r2SCAN+rVV10 predicts that R-3m Sb2Te2Se(0001) on R-3m Bi2GeTe4(0001) has a work of separation W_sep of 0.327 J/m^2, a shortest nearest-neighbour distance across the interface of 3.90 Å and an interfacial dipole of 0.0222 eV.
r2SCAN+rVV10 gives Fm-3m Rh(100) on Pnma SrHfO3(010) (remark: this method failed a lab check: work of separation) a work of separation W_sep of 1.82 J/m^2.
r2SCAN+rVV10 gives CuTe(001) (Pmmn) on GeO2(100) (P42/mnm) (remark: this method failed a lab check: work of separation) a work of separation W_sep of 0.276 J/m^2.
r2SCAN+rVV10 gives P-6m2 MoP(10-10) on Pnma BeAl2O4(010) (remark: this method failed a lab check: work of separation) a work of separation W_sep of 0.781 J/m^2.
r2SCAN+rVV10 gives PbS(100) (Fm-3m) on CaSe(100) (Fm-3m) a work of separation W_sep of 0.949 J/m^2, a shortest nearest-neighbour distance across the interface of 2.85 Å and an interfacial dipole of 0.294 eV.
r2SCAN+rVV10 predicts that P6/mmm YGa2(0001) on Pm-3m ScPt3(111), fit 3 has a work of separation W_sep of 3.42 J/m^2, a shortest nearest-neighbour distance across the interface of 2.69 Å and a contact potential difference of -1.48 eV.
r2SCAN+rVV10 predicts that LiI(100) (Fm-3m) on Ca3BiN(100) (Pm-3m), fit 2 has a work of separation W_sep of 0.694 J/m^2, a shortest nearest-neighbour distance across the interface of 1.85 Å and an interfacial dipole of 0.342 eV.
r2SCAN+rVV10 gives Sn(101) (I41/amd) on HfH2(101) (I4/mmm), fit 2 a work of separation W_sep of 1.91 J/m^2, a shortest nearest-neighbour distance across the interface of 2.77 Å and a contact potential difference of 0.456 eV.
r2SCAN+rVV10 predicts that WSi2(101) (I4/mmm) on MoS2(0001) (P63/mmc) (remark: this method failed a lab check: work of separation) has a work of separation W_sep of 0.391 J/m^2.
r2SCAN+rVV10 gives Ta2Se3(10-1) (P21/m) on BaSiF6(10-10) (R-3m) (remark: this method failed a lab check: work of separation) a work of separation W_sep of 0.266 J/m^2.
r2SCAN+rVV10 predicts that MgRh2O4(100) (Fd-3m) on PtGeSe(010) (Pca21) has a work of separation W_sep of 1.50 J/m^2, a shortest nearest-neighbour distance across the interface of 2.11 Å and an interfacial dipole of -0.0434 eV.
r2SCAN+rVV10 predicts that C(0001) (P63/mmc) on CaGeN2(110) (I-42d) (remark: this method failed a lab check: work of separation) has a work of separation W_sep of 0.351 J/m^2.
r2SCAN+rVV10 predicts that Sr2GeSe4(010) (Ama2) on BaSnO3(110) (Pm-3m) has a work of separation W_sep of 1.10 J/m^2, a shortest nearest-neighbour distance across the interface of 2.44 Å and an interfacial dipole of -0.228 eV.
r2SCAN+rVV10 predicts that P42/mnm SnO2(100) on P-3m1 Mg3Sb2(0001), fit 2 has a work of separation W_sep of 1.30 J/m^2, a shortest nearest-neighbour distance across the interface of 1.94 Å and an interfacial dipole of 2.25 eV.
r2SCAN+rVV10 gives Ga2O3(01-12) (R-3c) on SrCaGe(001) (Pnma), fit 2 a work of separation W_sep of 1.56 J/m^2, a shortest nearest-neighbour distance across the interface of 2.29 Å and an interfacial dipole of 0.689 eV.
r2SCAN+rVV10 gives Pm-3m MgPd(111) on Fm-3m Au(111), fit 2 a work of separation W_sep of 2.49 J/m^2, a shortest nearest-neighbour distance across the interface of 2.59 Å and a contact potential difference of -0.690 eV.